Simulation summary

## reaction 5 Ti(N(CH3)2)4(g) + 3 SiH3N(CH3)2(g) → Ti5Si3(s) + 23 CH3NCH2(g) + 16 H2(g)
ωB97M(2) with measured sublimation enthalpies and rev-vdW-DF2's formation energy of the solid results
remark: the same calculation in ωB97M-V missed its lab check
reaction enthalpy at 298 K: 26.39 eV

## reaction Hf(N(CH3)2)* → Hf(CH3NCH2)* + H* on Si-terminated HfSi(210) (axes b < c < a)
harmonic transition-state theory on optB88-vdW//rev-vdW-DF2 results
remark: the same calculation in rev-vdW-DF2 missed its lab check on barriers; the barrier may be too low, as DFT didn't follow the whole path
log10 of the rate constant of the forward reaction in s⁻¹ at 200 °C: 6.2
log10 of the rate constant of the forward reaction in s⁻¹ at 300 °C: 7.6
log10 of the rate constant of the forward reaction in s⁻¹ at 400 °C: 8.5
log10(k_rev/s⁻¹) at 300 °C, per site at unit coverages: 7.9

## amorphous In-Ga-Zn oxide (In:Ga:Zn = 3:2:1), O atom (neighbours Zn at 1.89 Å (which has 4 O), In at 2.02 Å (4 O), In at 2.11 Å (5 O); 3.56 Å from the defect) at an O vacancy holding one H (charge +1; as H on metal; the missing O was bonded to 1 In, 2 Ga and 1 Zn; nearest metals Ga at 1.8 Å, In at 2.0 Å, Ga at 2.6 Å, Zn at 3.1 Å and Ga at 3.2 Å)
r2SCAN ΔSCF results
remark: not checked against measurements; a learned potential made the glass; without the cell's charged background, about 0.2 eV higher per unit of positive charge
core-electron binding energy shift ΔCEBE of O 1s from the O mean in the defect-free film: 0.07 eV

## indium gallium oxide (amorphous, 1 In per 2 Ga), 11 O atoms (those within 4 Å of the defect) at interstitial H (charge -1; as H on metal; nearest metals Ga at 1.6 Å, Ga at 2.0 Å, Ga at 2.9 Å, Ga at 3.0 Å and In at 3.1 Å)
DFT-r2SCAN results
remark: not checked against measurements; a learned potential made the glass; usually not the lowest form at this charge; without the cell's charged background, about 0.2 eV higher per unit of positive charge
mean initial-state chemical shift in O 1s binding energy with respect to the same sites in the defect-free host: -0.24 eV